Computed values

r2SCAN predicts that a (11-20)-oriented surface of Ba2AuP (#160) (film thickness 6.8 Å) has a surface energy of 0.6 J m⁻².

r2SCAN predicts that a (11-20)-oriented surface of InAl3N2As2 (#156) (film thickness 7.3 Å) (remark: doubtful: it includes the strain energy of another functional's geometry) has a surface energy of 0.4 J m⁻².

r2SCAN predicts that the (100) surface of Ag5Se2S (Imm2) (8.8 Å film) (remark: doubtful: it includes the strain energy of another functional's geometry) has a surface energy of 0.2 J m⁻².

r²SCAN+SOC predicts that the (100) surface of LaPtRhGe2 (P4/nmm) (4.3 Å film) has a surface energy of 1.3 J m⁻².

PBEsol predicts that the (100) surface of ZrPd5Ag2 (I4/mmm) (10.1 Å film) has a surface energy of 1.8 J m⁻².

PBEsol predicts that a (001)-oriented surface of Ti6TaCo5 (#71) (film thickness 18.9 Å) has a surface energy of 2.2 J m⁻².

r2SCAN gives a (11-20)-oriented surface of BaSrNCl (#160) (film thickness 11.8 Å) a surface energy of 0.6 J m⁻².

r2SCAN predicts that a (111)-oriented surface of Cs2TaI6 (#225) (film thickness 19.7 Å) has a surface energy of 0.1 J m⁻².

r2SCAN predicts that the (100) surface of BaGa (I4/mmm) (11.0 Å film) has a surface energy of 0.7 J m⁻².

r²SCAN+rVV10 predicts that a (11-20)-oriented surface of ZrTiNi2Ge2 (#160) (film thickness 8.1 Å) has a surface energy of 2.5 J m⁻².

HSE06 gives a (10-11)-oriented surface of SrAs2O6 (#193) (film thickness 7.9 Å) a surface energy of 0.7 J m⁻².

HSE06 gives a (100)-oriented surface of rubidium tetrachlorochromate(II) (#139) (film thickness 7.4 Å) (remark: doubtful: it includes the strain energy of another functional's geometry) a surface energy of 0.1 J m⁻².

SevenNet-0 (machine-learned potential) gives a (100)-oriented surface of Ag4Cu (#87) (film thickness 9.5 Å) a surface energy of 1.0 J m⁻².

MACE-MPA-0 (machine-learned potential) gives a (001)-oriented surface of lead(IV) sulfide (#58) (film thickness 10.9 Å) a surface energy of 0.2 J m⁻².

r²SCAN+D3(BJ)-ATM predicts that the (001) surface of Mg2PdSn2 (I41/amd) (14.7 Å film) has a surface energy of 0.9 J m⁻².

optPBE-vdW predicts that the (11-20) surface of SrTe (P63/mmc) (11.5 Å film) (remark: doubtful: it includes the strain energy of another functional's geometry) has a surface energy of 0.7 J m⁻².

r²SCAN+rVV10 gives a (010)-oriented surface of Ge2Bi2Se5 (#8) (film thickness 8.6 Å) (remark: doubtful: it includes the strain energy of another functional's geometry) a surface energy of 0.3 J m⁻².

vdW-DF2 predicts that the (110) surface of Ti2CO (I41/amd) (9.0 Å film) (remark: doubtful: it includes the strain energy of another functional's geometry) has a surface energy of 2.4 J m⁻².

PET-OMat-S (machine-learned potential) predicts that the (11-20) surface of CsSnSb (P63mc) (4.5 Å film) has a surface energy of 0.2 J m⁻².

PBEsol gives the (100) surface of LiCe2O3H (Immm) (5.2 Å film) a surface energy of 1.3 J m⁻².

HSE06 predicts that a (11-20)-oriented surface of Rb4PtAs2 (#166) (film thickness 14.5 Å) (remark: doubtful: it includes the strain energy of another functional's geometry) has a surface energy of 0.2 J m⁻².

MACE-MPA-0 (machine-learned potential) gives a (101)-oriented surface of La2PdO2 (#139) (film thickness 11.3 Å) a surface energy of 0.5 J m⁻².

PBEsol gives a (100)-oriented surface of AgZn2BO4 (#121) (film thickness 11.8 Å) a surface energy of 1.4 J m⁻².

HSE06 predicts that a (010)-oriented surface of Bi3AsSe3 (#11) (film thickness 8.4 Å) has a surface energy of 0.2 J m⁻².

PET-OMat-S (machine-learned potential) predicts that a (110)-oriented surface of Fe3Co2Pd (#123) (film thickness 7.7 Å) has a surface energy of 2.1 J m⁻².

HSE06 predicts that the (100) surface of InAlAsSb (Pmmn) (12.5 Å film) (remark: doubtful: it includes the strain energy of another functional's geometry) has a surface energy of 0.3 J m⁻².

SevenNet-l3i5 (machine-learned potential) gives a (110)-oriented surface of VPd (#62) (film thickness 5.9 Å) a surface energy of 1.7 J m⁻².

PBEsol gives a (11-20)-oriented surface of SrMgAuAg (#160) (film thickness 11.7 Å) a surface energy of 0.8 J m⁻².

r²SCAN+rVV10 gives a (010)-oriented surface of LaPSe (#62) (film thickness 11.6 Å) a surface energy of 1.1 J m⁻².

r2SCAN gives a (001)-oriented surface of Sr2La2O5 (#64) (film thickness 10.2 Å) a surface energy of 1.4 J m⁻².

EAM (force field) gives a (100)-oriented surface of FePtCu (#44) (film thickness 4.0 Å) a surface energy of 2.6 J m⁻².

MS2 predicts that the (001) surface of Bi2O2S (Pnnm) (9.5 Å film) (remark: doubtful: it includes the strain energy of another functional's geometry) has a surface energy of 0.8 J m⁻².